Computed values

crystal, space group, case, theory, remark, result, lab value
Ca4ZnO5, I4, -, PBEsol+U, -, mean electronic relative permittivity 4.072; long-wavelength refractive index (mean over directions) 2.018; birefringence (extraordinary less ordinary index) -0.015, -
orthorhombic barium disilicide, -, -1.6% equibiaxial strain in (010), r2SCAN, doubtful, mean electronic relative permittivity 10.71; long-wavelength refractive index (mean over directions) 3.273, -
chalcopyrite CuBS₂, -, -, PBEsol, -, mean electronic relative permittivity 8.666; long-wavelength refractive index (mean over directions) 2.944, -
tetragonal Ba₅Bi₂OTe, P4/mmm, -, AK13, -, mean electronic relative permittivity 7.228; long-wavelength refractive index (mean over directions) 2.689, -
monoclinic Pb₄Cd₂Se₃S₃, C2, -, PBEsol, doubtful: it relaxed to a cell whose proportions differ from the given one's by over 8%, mean electronic relative permittivity 16.46; long-wavelength refractive index (mean over directions) 4.057, -
monoclinic Ga₄SiO₈, C2/m, -, r2SCAN+D3(BJ)-ATM, -, mean electronic relative permittivity 3.469; long-wavelength refractive index (mean over directions) 1.863, -
tetragonal SrHfO3, I4/mcm, +4.5% biaxial strain in the (100) plane, LDA, -, mean electronic relative permittivity 4.416; long-wavelength refractive index (mean over directions) 2.101, -
Sr2SiO4, Fddd, -, r2SCAN+D3(BJ)-ATM, -, mean electronic relative permittivity 2.914; long-wavelength refractive index (mean over directions) 1.707, "Sr2SiO4 (phase not stated): refractive index = 1.74 (at 486.1 nm, least principal value)"
rhombohedral Mg₄S₂SeTe, R3m, -, PBEsol, doubtful, mean electronic relative permittivity 4.800; long-wavelength refractive index (mean over directions) 2.191, -
CdGe2ZnO4, Pm, -, PBEsol, -, mean electronic relative permittivity 6.687; long-wavelength refractive index (mean over directions) 2.586, -
tetragonal AgZn₂AlTe₄, I4̄2m, -, PBEsol, doubtful, mean electronic relative permittivity 9.222; long-wavelength refractive index (mean over directions) 3.037, -
tetragonal gallium(III) telluride, I4₁md, -, GAM, doubtful, mean electronic relative permittivity 7.485; long-wavelength refractive index (mean over directions) 2.736, -
MgPb3S4, P3m1, -, PBEsol, -, mean electronic relative permittivity 7.066; long-wavelength refractive index (mean over directions) 2.658, -
tetragonal Al₂GeSe, I4̄2d, +1% equibiaxial strain in (001), EV93, -, mean electronic relative permittivity 9.620; long-wavelength refractive index (mean over directions) 3.102, -
MgGa2S2Te2, C2, -, PBEsol, -, mean electronic relative permittivity 7.494; long-wavelength refractive index (mean over directions) 2.738, -
Ba5SrO2S4, C2/m, -, PBEsol, -, mean electronic relative permittivity 4.937; long-wavelength refractive index (mean over directions) 2.222, -
monoclinic Ba₄RhAsBrCl, P2/m, -, r2SCAN, doubtful, mean electronic relative permittivity 6.417; long-wavelength refractive index (mean over directions) 2.533, -
rhombohedral Al₄Ga₂SbAs₅, R3, -, PBEsol, doubtful, mean electronic relative permittivity 11.37; long-wavelength refractive index (mean over directions) 3.373, -
rhombohedral NaGaIn₂Cl₆, R3̄, -, EV93, -, mean electronic relative permittivity 3.541; long-wavelength refractive index (mean over directions) 1.882; birefringence (extraordinary less ordinary index) 0.052, -
HfTi3Si2C6, P3m1, +1.5% biaxial strain in the (0001) plane, PBEsol, doubtful, mean electronic relative permittivity 16.24; long-wavelength refractive index (mean over directions) 4.030, -
monoclinic MgAl₂Se₂S₂, P2, -, r2SCAN+D3(BJ)-ATM, -, mean electronic relative permittivity 4.607; long-wavelength refractive index (mean over directions) 2.147, -
hexagonal NaZnP, P6̄m2, -, PBEsol, doubtful, mean electronic relative permittivity 8.968; mean lattice thermal conductivity at 300 K 2.583 W/(m K); lattice thermal conductivity across the c axis at 300 K 3.231 W/(m K); lattice thermal conductivity along the c axis at 300 K 1.286 W/(m K); mean lattice thermal conductivity at 300 K with a single isotope of each element 2.607 W/(m K); long-wavelength refractive index (mean over directions) 2.995, -
RbP3, I4/mcm, -, PBEsol, doubtful, mean electronic relative permittivity 5.878; long-wavelength refractive index (mean over directions) 2.425, -
monoclinic NaCd₂InSe₃S, Cm, -, r2SCAN, -, mean electronic relative permittivity 5.448; long-wavelength refractive index (mean over directions) 2.334, -